First-principles data

Within HSE, ordered Ta0.5Nb0.5C (#59) (remark: doubtful: it includes the strain energy of another functional's geometry) is found to have a heat of formation of -0.73 eV per atom.